{"formula": "Mn4CP", "sg": "#97", "xc": "DFT-r2SCAN", "lowest zone-center optical phonon frequency (negative if imaginary) [1/cm]": -172.5}
{"formula": "BaSc2Zn2", "sg": "Cmmm", "xc": "DFT-r2SCAN", "density [g cm⁻³]": 4.393, "mean NN distance [Å]": 2.921, "lattice parameter along the a axis [Å]": 4.195, "b [Å]": 17.56, "cell parameter along the c axis [Å]": 3.675, "average Sc-site bond length (6 nearest neighbors) [Å]": 2.852}